DFT results

[r²SCAN] (10-10) Li3NdBi2 surface (space group P-3m1), t_film = 4.0 Å: surface energy = 0.77 J/m²
[GGA-PBEsol] (100) CoVO4 surface (space group C2/m), t_film = 11.0 Å: surface energy = 1.06 J/m²
[PET-OMat-S (machine-learned potential)] (11-20) Sc4Pt3Ga surface (space group R-3m), t_film = 4.6 Å: surface energy = 1.07 J/m²
[GGA-PBEsol] (010) Ca2O2Cl3 surface (space group C2/m), t_film = 4.0 Å: surface energy = 0.24 J/m²
[HSE] (001) Ca8PtIn2 surface (space group C2/m), t_film = 20.2 Å (remark: doubtful: it includes the strain energy of another functional's geometry): surface energy = 0.72 J/m²
[HSE] (100) La2PtGa surface (space group P21/m), t_film = 11.4 Å (remark: doubtful: it includes the strain energy of another functional's geometry): surface energy = 0.88 J/m²
[SOGGA] (110) NbW surface (space group Amm2), t_film = 7.8 Å (remark: doubtful: it includes the strain energy of another functional's geometry): surface energy = 3.47 J/m²
[r2SCAN+SOC] (110) Nb5Ru3 surface (space group P4/mmm), t_film = 4.5 Å (remark: doubtful: it includes the strain energy of another functional's geometry): surface energy = 2.27 J/m²
[r²SCAN] (010) In5NP3As surface (space group Cm), t_film = 8.1 Å: surface energy = 0.64 J/m²
[PET-OMat-S (machine-learned potential)] (10-10) Sc2RhGa3 surface (space group P63/mmc), t_film = 9.1 Å: surface energy = 1.05 J/m²
[r2SCAN+SOC] YRuSi (space group P4/nmm), (100) surface, 18.7 Å film (remark: doubtful: it includes the strain energy of another functional's geometry): surface energy = 1.81 J/m²
[GAM] (010) RbNbS3 surface (space group Cmc21), t_film = 12.1 Å (remark: doubtful: it includes the strain energy of another functional's geometry): surface energy = 0.11 J/m²